Crystal; Symmetry; experimental value; Theory; Result
monoclinic CrVO3F; P21; -; r²SCAN+U; mass per unit volume 4.65 g cm⁻³
cubic potassium aluminum hydride (KAlH4); F-43m; KAlH4 (Pnma): formation enthalpy = -183.7 kJ/mol (single crystal, 298 K); HSE06; enthalpy of formation -0.18 eV atom⁻¹